DFT-HSE06 run on VW2Se4Te2 [P3m1] (remark: doubtful) finished: theoretical band gap = 0.37 eV
HSE06+D3 run on C7H5NO5 [P-1], (001) biaxial strain, ε = +1.5% finished: theoretical band gap = 3.65 eV